When the reaction Ni(tmeda)Cl2* → Ni(CH3N(CH3)CH2CHN(CH3)CH3)Cl2* + H* on Al/Ni-terminated NiAl(110) precovered with 12.2 Al per nm² (1.64 nm² cell, tmeda: tetramethylethylenediamine) is calculated with harmonic transition-state theory on r²SCAN+rVV10//rev-vdW-DF2 (remark: the same calculation in rev-vdW-DF2 missed its lab check on clean surfaces' barriers; the surface itself rearranges; only an estimate, as no saddle converged; may be too fast, as any rise to the separated fragments isn't counted; may be bound too weakly, as this method favours another spin), the reactive sticking coefficient at 300 °C (log10) is 0.0.
We ran GGA-PBEsol on O interstitial at the asymmetric 22° (10 -9 -1 7)/(5 -11 6 7) grain boundary in hcp Ru (stability rank 70 (of 136 sites, from the most stable down) by ML interatomic potential, 0.84 solute atoms per nm² of area) (remark: not checked against measurements) and found that its energy of segregation from the most favorable bulk Ru site (negative for exothermic segregation) is -1.00 eV.
When NMe3 adsorbed on bare Ir(111) (molecular adsorbate, areal density 0.98 nm⁻²) is calculated with vdW-DF2, the shortest N-Ir bond length between adsorbate and surface is 2.44 Å.
We ran LAK on r²SCAN geometries on a Zn atom (bonded to 4 O; 2.36 Å from the defect) at interstitial H (charge -1; as a hydroxyl; nearest metals Zn at 2.4 Å, Ga at 2.4 Å, Ga at 2.5 Å, Ga at 2.6 Å and In at 2.7 Å) in amorphous InGaZnO4 of low density (5.53 g/cm³) (remark: such values missed their lab check; a learned potential made the glass; metals trap two of the electrons, and in HSE06 such forms are almost never as stable as charge +1; includes a lasting rearrangement of the glass) and found that its ⁶⁷Zn NMR quadrupolar coupling parameter C_Q is 15.6 MHz.
We ran DD-PBE0 on HSE06 geometries on F on O's site next to P on Si's site in α-quartz SiO2 (P3221) (charge -1, spin 1/2, about C1 symmetry, nucleus: F with 1 Si at 1.69 Å, part of the defect, 2.64 Å from the atom with the most spin) (remark: this charge is never the stable one) and found that its Fermi contact hyperfine constant for ¹⁹F is 164 MHz, its ¹⁹F dipolar hyperfine coupling T (A∥ = A_iso + 2T) is 65.6 MHz and its net unpaired spin inside the atomic Voronoi polyhedron is 0.042 electrons.
When N replacing O neighboring an Al-site vacancy in alpha-alumina (R-3c) (charge -1, spin 1/2, about C1 symmetry, nucleus: O with 4 Al at 1.84 to 1.94 Å, 2.42 Å from the atom with the most spin) is calculated with HSE, the isotropic ¹⁷O HFCC is -11.5 MHz, the anisotropic ¹⁷O hyperfine coupling constant b (A∥ = a + 2b) is -4.76 MHz, the ¹⁷O NQCC is 2.02 MHz, the η_EFG is 0.68, the net unpaired spin inside the atomic Voronoi polyhedron is 0.026 electrons and the l = 0 projected spin population in the atom's PAW sphere is 0.002 electrons.
When 1/2[1-11](110) slip in V (vanadium) (Im-3m) (ε⊥ = +3% (tension positive), energies as enthalpies at the resulting constant normal stress) is calculated with LDA on r²SCAN geometries (remark: not checked against measurements), the unstable stacking fault energy γ_usf with relaxation only normal to the slip plane is 683 mJ/m².
We ran GGA-PBEsol on the band of the antisymmetric N-H stretch of weakly hydrogen-bonded NH2 bonded to Si (one mode per cell) at the reacting site after the step N-H* + SiMe2(NMe2)2 → N-SiMe2(NMe2)* + HNMe2 on β-Si3N4(0001) with NH2 and NH coverages of 6.0 and 6.0 nm⁻² (1.5 nm² surface cell) (remark: such values missed their lab check in r2SCAN+rVV10; the product may have lower forms) and found that its ω_harm is 3515 cm⁻¹.